Simulation summary

When the abstraction IrH(PF3)4(g) + H(g) → Ir(PF3)4(g) + H2(g) is calculated with PBE0-D3(BJ)//ωB97X-D3(BJ) (remark: the same calculation in ωB97M-V missed its lab check on activation energies; strong spin-orbit coupling is left out), the activation enthalpy ΔH‡ at 298 K for the doublet pathway from isolated reactants is -5.3 kJ mol⁻¹.
When the gas-phase protolysis Ni(CH2CHCH2)Cp + CH3CH(CH3)OH → Ni(CH3CH(CH3)O)Cp + CH3CHCH2 is calculated with PW6B95-D3(BJ)//ωB97X-D3(BJ) (remark: the same calculation in ωB97M-V missed its lab check on activation energies; spin-contaminated), the H(TS) − H(separated reactants) at 298 K on the singlet (S = 0) surface is 69.7 kJ mol⁻¹.
We ran PW6B95-D3(BJ)//ωB97X-D3(BJ) on the gas-phase protolysis B(CH3)3 + CH3C(O)OH → B(CH3)2(OC(CH3)(O)) + CH4 (remark: the same calculation in ωB97M-V missed its lab check on activation energies) and found that its H(TS) − H(separated reactants) at 298 K on the singlet (S = 0) surface is 28.6 kJ mol⁻¹.
We ran PBE0-D3(BJ)//ωB97X-D3(BJ) on the gas-phase proton-transfer reaction TiF4 + PH3 → Ti(PH2)F3 + HF (remark: the same calculation in ωB97M-V missed its lab check on activation energies) and found that its H(TS) − H(separated reactants) at 298 K on the singlet (S = 0) surface is 146.5 kJ mol⁻¹.